Compound  Symmetry  System  Theory  Remark  Result
orthorhombic Nb2 S4 Se4 Sn1 W1  Pmm2  -  PBE+rVV10L  doubtful: it includes the strain energy of another functional's geometry  energy of mixing from NbWS2Se2 and NbSnS2Se2 in the Pmm2 structure 62.54 meV/atom
2H delafossite CuInO2(11-20)  -  8.4 Å film  PBEsol+D3  -  electron affinity 4.4 eV
NbPt2Se6  P-3m1  Bi substituting for Pt, 25% Bi  LDA  -  density of states within about 0.4 eV of the Fermi level 0.450 states/eV per atom
monoclinic S1 Se1 Sn1  C2/m  atomically thin sheet, 2 layers  PBEsol+D3(BJ)  doubtful  hole mass (harmonic mean over directions) 0.423 m_e
tapiolite FeTa2O6(100)  -  7.2 Å film  HSE06  -  net magnetic moment 0.4 μB per atom
chalcopyrite BeSnAs2  I-42d  Al substituting for Sn, 1 in 8  PBE  -  computed widest gap near the Fermi level 0.769 eV; computed gap between filled and empty levels 0.000 eV
CoAu  P4/mmm  -  PET-OMat-S (machine-learned potential)  -  bulk modulus 152 GPa
tetragonal Bi1 O2 Y2  I4/mmm  Va_{Y}^0, 25-atom cell  r²SCAN  -  mean outward shift of the defect site's first shell of neighbours 0.113 Å; largest shift of a host atom 0.336 Å
FeB-type ZrGe  -  -  PBE  -  lattice constant a 7.098 Å; lattice constant b 3.938 Å; lattice constant c 5.419 Å; density 7.185 g/cm³; mean distance to the nearest neighbour 2.711 Å; shortest distance between two atoms 2.671 Å
HfTiRuCu  P4mm  (110) surface, 8.8 Å film  PBEsol  -  density of states within about 0.2 eV of the Fermi level 0.890 states/eV per atom
TiNb2Al9  C2/m  -  PBEsol  -  lattice constant a 9.385 Å; lattice constant b 3.816 Å; lattice constant c 11.46 Å
ZrTiN2  R-3m  (10-10) surface, 5.3 Å film  LDA  -  mean distance to the nearest neighbour 1.973 Å; distance between the film's outermost nuclei 4.176 Å; shortest distance between two atoms 1.898 Å
PdPtSe4O10  P-1  -  rVV10  -  mean distance from Pd to its 4 nearest neighbours 2.063 Å
trigonal S1 Sn1 Te1  P3m1  atomically thin sheet, 4 layers  rev-vdW-DF2  -  work function 5.1 eV
orthorhombic Co1 Fe1 Pt2  Pmmm  -  EAM (force field)  -  volume 13 Å³ per atom
CsAlS2  Fd-3m  -  PBE  -  computed band gap 1.8 eV